Calculated properties

compound  space group  theory  remark  energy of mixing from ZrSeHI and TiSeHI in the R3m structure [meV/atom]
Zr2TiSe3H3I3  Cm  MS-B86bl  doubtful: it includes the strain energy of another functional's geometry  9.628